## W(110) with half a monolayer of O adsorbed at three-fold hollows in a (2×1) pattern, surface W atom (bonded to O and 10 W, and to S of the adsorbate; 1.1 Å below the adsorbate-free surface's top heavy atom) beside reacted EtSH (split into C2H5S (on W) and H (on W)), coverage = 0.88/nm2
r2SCAN+rVV10 results
remark: other products may be lower
r(W-O): 2.10 Å
d_min(W–W): 2.69 Å
d_max(W–W): 3.20 Å
W–S(ads) bond length: 2.40 Å